Calculated properties

When Fe3NiB2 [Fmm2] is calculated with GGA-PBEsol, the unit cell dimension a is 4.165 Å, the b lattice parameter is 7.036 Å, the c-axis length is 7.093 Å, the volumetric mass density is 7.919 g cm⁻³, the nearest-neighbor distance averaged over all atoms is 2.118 Å and the min. internuclear distance is 2.083 Å.